Simulation summary

Formula, Symmetry, Functional, Result
Cs2 H6 In1 Na1, Fm-3m, HSE06, computed energy band gap 2.21 eV
Ba1 Cd1 Sn1, P6_3mc, WC, heat of formation -0.63 eV atom⁻¹